{"formula": "AlAs", "case": "+3% strain along the [110] axis, no transverse cell relaxation", "xc": "r²SCAN", "energy relative to the unstrained cell [meV/atom]": 8.845, "uniaxial stress, positive in tension [GPa]": 4.029}
{"formula": "MgSn8", "sg": "I4/mmm", "xc": "HSE06", "density of states within about 0.2 eV of the Fermi level [states/eV per atom]": 0.459}